First-principles data

At the r2SCAN meta-GGA level, RbNa₅Be₈O₁₁ in #2 shows a formation energy per atom of -2.43 eV/atom.

According to r2SCAN meta-GGA, Nb2MoSb in Ama2 has a formation energy per atom of -0.26 eV/atom.

At the r2SCAN meta-GGA level, ZrWAl in #166 shows a formation energy per atom of -0.31 eV/atom.

According to r²SCAN+rVV10, In₄GaBi₃ in #12 has a formation energy per atom of 0.06 eV/atom.